Computed values

cubic NiZrF6 [Fm-3m] ((001) in-plane biaxial strain of -0.75%) was studied in PBE0-1/3, where its total magnetic moment per atom equals 0.25 μB/atom.
tetragonal Mg2Sc2Ag3Zn [P-4m2] was studied in LDA, where its enthalpy of formation equals -0.34 eV atom⁻¹.
tetragonal BaCaMg [I4mm] ((110) in-plane biaxial strain of +2%) was studied in PET-OMat-S (machine-learned potential), where its frequency of the lowest Γ-point optical mode (negative values denote imaginary frequencies) equals 83.69 cm-1.
monoclinic Sn5GeAs6 [Cm] was studied in r2SCAN+rVV10, where its enthalpy of formation equals -0.07 eV atom⁻¹.